Calculated properties

Compound & Symmetry & Case & Theory & Remark & Result \\
\hline
Al1 Cu3 Pt1 & R3m, No. 160 & neutral Pt$_\text{Cu}$ defect (next to 3 Al, 6 Cu and 3 Pt), 35-atom supercell, elemental reference states & HSE06 & doubtful: it includes the strain energy of another functional's geometry & ΔE$_f$ -1.14 eV \\
B1 Ca2 Ir1 & R3m, No. 160 & C$_\text{B}$ defect, substituted fraction x = 1/13 & r2SCAN & - & substitution energy E$_{sub}$ 1.59 eV \\
Hf1 V4 Zr1 & F$\bar{4}$3m, No. 216 & neutral Vac$_\text{V}$ defect, 24 atoms per supercell & HSEsol & - & DOS near E$_F$ (about ±0.4 eV) 1.342 states/eV per atom \\
Ag1 Au2 Ca4 Pd1 & R$\bar{3}$m, No. 166 & - & r2SCAN & - & formation energy from the elements -0.65 eV per atom \\
Cd1 Mg2 Se4 Zn1 & I$\bar{4}$2m, No. 121 & - & HSE06 & - & theoretical electronic band gap 2.64 eV \\
Cs1 K1 S1 Sr2 Te2 & Cm, No. 8 & - & PBEsol & - & B$_0$ 18 GPa \\
scrutinyite (lead dioxide) & - & - & optB86b-vdW & - & theoretical HOMO-LUMO gap 0.000 eV \\
Ba1 Ni2 O8 Sr3 & Amm2, No. 38 & - & PBEsol & - & formation energy from the elements -2.02 eV per atom \\